forsterite (magnesium orthosilicate), Cl replacing O (ClO), position 8d, fractional coordinates 0.16, 0.53, 0.28, growth limit with the lowest E$_{form}$ for this defect / r2SCAN with HSE06 band edges / formation energy in the +1 charge state with the Fermi level at the valence band maximum -1.71 eV / formation energy in the -1 charge state with the Fermi level at the valence band maximum 9.37 eV
B2 ZrCo (Pm-3m), (111) surface, ending in Zr over Co / r2SCAN / work function Φ 2.78 eV